DFT results

ruthenium (P63/mmc, #194), ordered alloy formed by replacing 1 out of every 16 Ru atoms with Rh, cell formula Ru15Rh, SG P-6m2, charge 0, tensile axis [0001], other σ_ij = 0 by r²SCAN => d(Ru–Ru) (most elongated Ru–Ru bond, tensile strain ε = 10%) 2.893 Å, d(Ru–Ru) (most elongated Ru–Ru bond, tensile strain ε = 10.9%) 2.952 Å, d(Ru–Ru) (most elongated Ru–Ru bond, tensile strain ε = 12.5%) 3.030 Å, d(Ru–Ru) (most elongated Ru–Ru bond, tensile strain ε = 15%) 3.129 Å
RuSi (Pm-3m), in shear on (110) along [1-10], other stresses relaxed by r²SCAN => bond length d of the most stretched Ru–Ru pair at a shear strain of 0% 2.913 Å, bond length d of the most stretched Ru–Ru pair at a shear strain of 1.4% 2.934 Å, bond length d of the most stretched Ru–Ru pair at a shear strain of 3.5% 2.966 Å, bond length d of the most stretched Ru–Ru pair at a shear strain of 7% 3.023 Å, bond length d of the most stretched Ru–Ru pair at a shear strain of 10.5% 3.085 Å